## Rb3Cl2Br (P-3m1)
PBEsol+D3 results
V/N: 37 Å3/atom

## CoSnBr6 (R-3)
HSE06 results
remark: doubtful: it includes the strain energy of another functional's geometry
formation energy: -0.8 eV/atom

## TaRh3B (Pm-3m), on the lattice of HfRh3B
r²SCAN results
⟨d_NN⟩: 2.217 Å
mean bond length between the Ta site and its 12 nearest neighbours: 2.896 Å

## cubic Cs2TaBr6 (No. 225)
HSE06 results
theoretical bandgap: 0.0 eV